First-principles data

Q: What does PBEsol give for tetragonal In₂B₃N₃P₂ (I-4m2) (remark: doubtful)?
A: The refractive index n (λ = 589 nm) is 1.657 and the k (589 nm) is 3.288.

Task: estimate the r²SCAN-L result for Cs2KYBr6 (Fm-3m) (+1.2% biaxial strain in the (001) plane) (remark: doubtful).
Answer: me* 1.60 mₑ

Task: estimate the BEEF-vdW result for orthorhombic BaSr₄Ca (Amm2).
Answer: density of states within about 0.2 eV of the Fermi energy 1.471 states/eV per atom

Task: estimate the HSE06 result for cubic TaCoSi (F-43m) (remark: doubtful: it includes the strain energy of another functional's geometry).
Answer: energy difference ΔE with respect to the Pnma phase 66.78 meV/atom